First-principles data

trigonal MoW2HfN4 (No. 164) by MACE-MPA-0 (machine-learned potential) -> lowest optical phonon at the zone centre (negative if imaginary) 72.89 cm⁻¹
stishovite (silica) (No. 136), [110] axis strained by +2.4%, remaining dimensions unchanged by r2SCAN meta-GGA -> lowest optical phonon at the zone centre (negative if imaginary) 237.3 cm⁻¹, mean electronic relative permittivity 3.278; vs measured: unstrained SiO2 (amorphous): electronic permittivity 2.25
tetragonal GaInN2 (No. 115), ε_biax = -3% in the (001) plane, all other strains zero by GFN1-xTB (tight binding) -> lowest optical phonon at the zone centre (negative if imaginary) 98.97 cm⁻¹
GaAl3S6 (R-3) by SevenNet-l3i5 (machine-learned potential) -> lowest optical phonon at the zone centre (negative if imaginary) 101.8 cm⁻¹
tetragonal GaBP2 (No. 115) by r2SCAN meta-GGA -> lowest optical phonon at the zone centre (negative if imaginary) 176.8 cm⁻¹
tetragonal AlFeLu2O6 (No. 87) by SevenNet-0 (machine-learned potential) (remark: not the ground state) -> lowest optical phonon at the zone centre (negative if imaginary) -238.1 cm⁻¹
orthorhombic VTiGe4 (No. 22) by revPBE -> lowest optical phonon at the zone centre (negative if imaginary) 62.99 cm⁻¹
cubic Sc2CdO4 (No. 227) by SevenNet-0 (machine-learned potential) -> lowest optical phonon at the zone centre (negative if imaginary) 113.6 cm⁻¹
orthorhombic aluminum niobate (AlNbO4) (No. 60), +1.2% equibiaxial strain in (001) by r2SCAN meta-GGA -> lowest optical phonon at the zone centre (negative if imaginary) 87.37 cm⁻¹, mean electronic relative permittivity 5.029, long-wavelength refractive index (mean over directions) 2.242
tetragonal TeSe3 (No. 123), uniaxially strained by +1.6% along [001] by DFT (PBEsol) -> lowest optical phonon at the zone centre (negative if imaginary) 58.15 cm⁻¹
wurtzite aluminum phosphide (No. 186), uniaxially strained by +2% along [1-100] by DFT (PBE) -> lowest optical phonon at the zone centre (negative if imaginary) 104.7 cm⁻¹, mean electronic relative permittivity 8.202; vs measured: unstrained AlP (zincblende, F-43m): electronic permittivity 7.6 (300 K)
Sc3AlN4 (Cmmm), +2% uniaxial strain along [001] by CHGNet 0.3.0 (machine-learned potential) -> lowest optical phonon at the zone centre (negative if imaginary) -129.9 cm⁻¹
tetragonal Al3NP2 (No. 119) by r2SCAN meta-GGA -> lowest optical phonon at the zone centre (negative if imaginary) 141.2 cm⁻¹
rhombohedral Co3Fe4 (No. 166) by MACE-MPA-0 (machine-learned potential) -> lowest optical phonon at the zone centre (negative if imaginary) 37.79 cm⁻¹
HgZn3Se2Te2 (Pmm2), +1% uniaxial strain along [100] by Stillinger-Weber (force field) -> lowest optical phonon at the zone centre (negative if imaginary) 52.11 cm⁻¹
tetragonal Co3Ru3MoTi (No. 99) by MACE-MPA-0 (machine-learned potential) -> lowest optical phonon at the zone centre (negative if imaginary) 112.3 cm⁻¹
L10 FeNi, [001] axis strained by +3%, remaining dimensions unchanged by EAM (force field) -> lowest optical phonon at the zone centre (negative if imaginary) 178.0 cm⁻¹
orthorhombic Al2GaB2As5 (No. 44), uniaxially strained by -3% along [100] by DFT (PBEsol) -> lowest optical phonon at the zone centre (negative if imaginary) 60.39 cm⁻¹
trigonal Ga2PAs (No. 156), -2% equibiaxial strain in (10-10) by DFT (PBEsol) -> lowest optical phonon at the zone centre (negative if imaginary) 56.82 cm⁻¹
Cu3Au-type Ir3Ta, ε_biax = +2.25% in the (001) plane, all other strains zero by DFT (PBEsol) -> lowest optical phonon at the zone centre (negative if imaginary) 106.2 cm⁻¹
ScAlAs2 (P3m1) by r2SCAN meta-GGA -> lowest optical phonon at the zone centre (negative if imaginary) 56.20 cm⁻¹
monoclinic NiTi2ZrSi4 (No. 6) by PET-OMat-S (machine-learned potential) -> lowest optical phonon at the zone centre (negative if imaginary) 97.36 cm⁻¹
hcp Pb (P63/mmc) by DFT (PBEsol) -> lowest optical phonon at the zone centre (negative if imaginary) 27.84 cm⁻¹
tetragonal AuHf2 (No. 139) by DFT (PBEsol) -> lowest optical phonon at the zone centre (negative if imaginary) 84.59 cm⁻¹